First-principles data

Q: What does GLLB-SC give for cubic K2SnCl6 (No. 225) (at 1 GPa) (remark: doubtful)?
A: The hole effective mass (harmonic mean over directions) is 1.426 mₑ.

Task: estimate the PBEsol result for TiSi2C3 (P63mc).
Answer: hole effective mass (harmonic mean over directions) 0.782 mₑ, GH 85.25 GPa, Young's modulus (Voigt–Reuss–Hill average) 223.8 GPa, elastic stiffness coefficient c11 384.6 GPa and elastic stiffness coefficient c12 115.8 GPa

Q: What does PBE give for monoclinic ordered Ge0.25Si0.75O2 (No. 12)?
A: The hole effective mass (harmonic mean over directions) is 1.248 mₑ.

Q: What does PBE give for CaB2PtO6 (R-3)?
A: The hole effective mass (harmonic mean over directions) is 2.329 mₑ.

Task: estimate the r²SCAN result for Al6Sb5As (Pm) (+3% uniaxial strain along [100], other dimensions held).
Answer: hole effective mass (harmonic mean over directions) 0.196 mₑ

Q: What does r²SCAN+rVV10 give for tetragonal Sc2Hf2O5Se2 (No. 139) (at 4 GPa)?
A: The hole effective mass (harmonic mean over directions) is 0.516 mₑ.

Task: estimate the PBE result for rhombohedral YInN2 (No. 166).
Answer: hole effective mass (harmonic mean over directions) 0.651 mₑ, GH 77.33 GPa, Young's modulus (Voigt–Reuss–Hill average) 199.0 GPa, elastic stiffness coefficient c11 302.3 GPa and elastic stiffness coefficient c12 97.69 GPa

Q: What does PBEsol give for trigonal GeSi5C6 (No. 156) (+1.5% uniaxial strain along [11-20])?
A: The hole effective mass (harmonic mean over directions) is 0.587 mₑ, the E_strain is 3.152 meV/atom and the uniaxial stress (+ tensile, − compressive) is 6.490 GPa.